DFT results

the reaction Ru(acac)3* + O* → Ru(acac)2* + CH3C(O)2CHC(CH3)O* on Ru(10-11), acac: acetylacetonate by harmonic transition-state theory on rev-vdW-DF2 (remark: this method missed its lab check on barriers; close to its periodic image, so may depend on the cell's size; the saddle is only one stage's, and another may be higher; the barrier may be far too high, as the path may not begin at the reactant's lowest pose; DFT didn't follow the whole path) -> log10 of the forward rate constant in s⁻¹ (200 °C, per site at unit coverages) -7.9, log10 of the forward rate constant in s⁻¹ (300 °C, per site at unit coverages) -4.2, log10 of the forward rate constant in s⁻¹ (400 °C, per site at unit coverages) -1.5